DFT results

Formula & Space group & Functional & Result \\
\hline
HgBe7Po8 & C2 & HSE06 & calculated band gap with spin-orbit coupling 0.90 eV \\
Mg7Cd8Zn16SnTe32 & P-42m & HSE06 & calculated band gap with spin-orbit coupling 1.04 eV; density 5.11 g/cm³; energy above competing phases 30 meV/atom \\
PtGe15O32 & C2 & r2SCANh & calculated band gap with spin-orbit coupling 3.31 eV; density 6.81 g/cm³; energy above competing phases 40 meV/atom \\
PdCO3 & P21/m & HSE06+D3 & calculated band gap with spin-orbit coupling 1.99 eV; energy above competing phases 94 meV/atom \\
Al8CuBi23O48 & P1 & r2SCANh & calculated band gap with spin-orbit coupling 1.64 eV; density 7.93 g/cm³; energy above competing phases 76 meV/atom \\
AgRe8Te8Se8Cl31 & P1 & HSE06+D3 & calculated band gap with spin-orbit coupling 2.44 eV; density 4.93 g/cm³; energy above competing phases 17 meV/atom \\
Ga2Cu2Ca2Ba2O6SeS & P21/m & HSE06+D3 & calculated band gap with spin-orbit coupling 1.72 eV; density 5.80 g/cm³; energy above competing phases 67 meV/atom \\
SnHfAl2Mg2Na6O12 & C2 & HSE06 & calculated band gap with spin-orbit coupling 5.38 eV \\